Calculated properties

compound & case & functional & remark & result \\
\hline
wurtzite-structure ZnO(0001) fluorinated with 5.6 bridging F/nm² & etch step *ZnF + *O + HF(g) + H2O(g) → *ZnF-F + *O-H + H2O(g), where F is shared with Zn and Zn (HF splitting its H-F bond over ZnF and O, with H2O as the proton's relay), site with one O having initial d(O–Zn) = 1.94, 2.01, 2.04, 2.05 Å, cell area 1.08 nm² & r²SCAN+rVV10 & the polar slab has an unscreened field & zero-point energy correction to the co-adsorption energy of the two reactant molecules 0.19 eV; zero-point vibrational energy (ZPVE) correction to the reaction energy, with reactants and products at infinite separation 0.11 eV \\
hydroxylated bixbyite In$_2$O$_3$ (111) surface at a bridging-OH density of 3.4 nm⁻² & etch step *In + *OH + HF(g) + HF(g) → *In-F + HF(g) + H2O(g) (HF turning OH into H2O, with a second HF as the proton's relay), in-plane cell area of 1.78 nm² & r²SCAN+rVV10 & - & zero-point energy correction to the co-adsorption energy of the two reactant molecules 0.15 eV; zero-point vibrational energy (ZPVE) correction to the reaction energy, with reactants and products at infinite separation 0.02 eV \\
Si0.5Ge0.5(100)-(2×1), with one H on each dimer atom & etch step (*Ge)2(*GeH)SiF + HF(g) + H2O(g) → (*Ge)(*GeH)SiF2 + *GeH + H2O(g) (HF breaking the Si-Ge back bond, with H2O as the proton's relay), at the Si that starts bonded to F at 1.61, Ge at 2.38, Ge at 2.39 and Ge at 2.45 Å, whose 2.39 Å bond breaks, 1.22 nm² cell & r²SCAN+rVV10 & one random arrangement of the alloy & zero-point energy correction to the co-adsorption energy of the two reactant molecules 0.18 eV; zero-point vibrational energy (ZPVE) correction to the reaction energy, with reactants and products at infinite separation 0.01 eV \\
GaN(0001) with 75% of the surface Ga atoms terminated by OH and 25% by H$_2$O & etch step *Ga + *OH + HF(g) + HF(g) → *Ga-F + HF(g) + H2O(g) (HF turning OH into H2O, with a second HF as the proton's relay), cell area 1.05 nm² & r²SCAN+rVV10 & other bonds change too; the polar slab has an unscreened field; the surface is metastable, as it has a lower form & zero-point correction to the co-adsorption energy of both molecules before reaction 0.19 eV \\